| formula | symmetry | case | method | remark | result |
|---|---|---|---|---|---|
| Dy2Mn6P5 | I4/mmm | - | PBE | - | a 3.814 Å; unit cell dimension c 25.12 Å |
| InAgPdRe | F-43m | - | MACE-MPA-0 (machine-learned potential) | - | E_f 0.52 eV per atom |
| TiW2 | I4/mmm | - | EAM (force field) | - | Hill-averaged shear modulus GH 113.6 GPa; Hill-averaged Young's modulus 290.9 GPa; elastic constant C11 361.6 GPa; elastic constant C12 159.7 GPa; elastic constant C13 161.9 GPa; elastic constant C33 304.7 GPa |
| Ti2AlCuO6 | R3 | (0001) in-plane biaxial strain of +2.4% | PBEsol | doubtful | static εr 32.3 |
| SnZrPb2O6 | Amm2 | - | PBEsol | - | me* 0.33 m_e |
| ordered Hf0.5Ti0.5O2 | I-4m2 | (001) in-plane biaxial strain of -2.4% | PBEsol | - | cell volume per atom 12.4 Å³/atom |
| VOCl | - | 2D sheet, both in-plane lattice constants changed by -2% | r2SCAN+rVV10 | doubtful: the gap is so narrow that the bands may be crossed or inverted | calculated band gap Eg 0.12 eV |
| rock-salt YAs | - | - | rSCAN | - | calculated band gap Eg 0.00 eV |
| CSi9 | R3m | - | PBE | - | cell volume per atom 18.5 Å³/atom |
| IrCdSr3O6 | R-3c | - | LDA | - | largest local magnetic moment (spin contribution) 0.297 Bohr magnetons |
| ordered In0.25Al0.75N | P3m1 | at 4 gigapascals | PBEsol | - | volume change -2.116 % |
| HfWSe4 | P3m1 | - | rev-vdW-DF2 | - | E_f -0.75 eV per atom |